Within DFT (r2SCAN), the (20-23) surface of Pd2HfGa (P63/mmc) is found to have an E_surf of 1.80 J m-2. Within DFT (r2SCAN), the (011) face of La3Si2O7Cl3 (P2_1) is found to have an E_surf of 0.79 J m-2. The (10-12) face of LaAgF4 (P-6) was studied in DFT (r2SCAN), where its E_surf equals 0.60 J m-2. The (011) face of La2Cu2Ge3 (Cmcm) was studied in DFT (r2SCAN) (remark: perhaps lowered by a distortion), where its E_surf equals 1.03 J m-2. The (310) face of Hf2Al (I4/mcm) was studied in DFT (r2SCAN), where its E_surf equals 2.04 J m-2. Within DFT (r2SCAN), the (02-21) face of NaSr2Ta3O9 (P-3m1) is found to have an E_surf of 1.28 J m-2. Within DFT (r2SCAN), the (10-11) face of LuPtP (P-6m2) is found to have an E_surf of 1.24 J m-2. Within DFT (r2SCAN), the (110) face of In4TiO8 (C2/m) is found to have an E_surf of 1.02 J m-2. The (100) face of Sc16GaGe7Se32 (P-43m) was studied in DFT (r2SCAN), where its E_surf equals 0.38 J m-2. Within r2SCAN+rVV10, the (210) face of ordered CdTe0.25Se0.75 (P-43m) is found to have an E_surf of 0.64 J m-2. Within DFT (r2SCAN), the (21-31) face of Sr3Ga2O6 (R-3m) (remark: may be polar) is found to have an E_surf of 0.98 J m-2. The (20-23) face of ZnTi3N2 (P6_3/mmc) was studied in DFT (r2SCAN), where its E_surf equals 1.98 J m-2. The (001) face of double perovskite Ca2ScTaO6 was studied in DFT-PBEsol, where its E_surf equals 1.26 J m-2. The (001) face of Na4UMo4O16 (I4_1/a) was studied in DFT (r2SCAN), where its E_surf equals 0.43 J m-2. The (102) face of MgTiPt2 (P4/mmm) was studied in DFT (r2SCAN), where its E_surf equals 1.55 J m-2. Within DFT (r2SCAN), the (10-14) face of Gd15Cu16ScO48 (R3) is found to have an E_surf of 1.19 J m-2.